Calculations on a Zn atom (neighbours O at 1.94, 1.95, 2.03 and 2.09 Å; nearest metal Zn at 2.67 Å) in amorphous InGaZnO4 generated with a cooling rate of 3 K/ps (defect-free, quenched sample 4) with r²SCAN (remark: not checked against measurements; a learned potential made the glass) yield a Zn 1s XPS binding energy shift (initial-state approximation) referenced to the mean of all Zn sites in the defect-free film of 0.31 eV.
Calculations on a Zn atom (bonded to 4 O; 3.74 Å from the defect) at an O vacancy holding one H (charge -1; as H on metal; the missing O was bonded to 1 Ga and 2 Zn; nearest metals Zn at 1.6 Å, Zn at 1.7 Å, Zn at 2.1 Å, Zn at 2.2 Å and Zn at 3.3 Å) in amorphous In-Ga-Zn oxide (In:Ga:Zn = 1:1:4) with r²SCAN (remark: not checked against measurements; a learned potential made the glass; it may ionize in a larger cell; metals trap two of the electrons, and in HSE06 such forms are almost never as stable as charge +1; includes a lasting rearrangement of the glass; without the cell's charged background, about 0.2 eV higher per unit of positive charge; with the core hole its sign may differ) yield a Zn 1s XPS binding energy shift (initial-state approximation) referenced to the mean of all Zn sites in the defect-free film of -0.07 eV and an initial-state Zn 1s core-level binding energy shift relative to the same atom in the defect-free structure of 0.00 eV.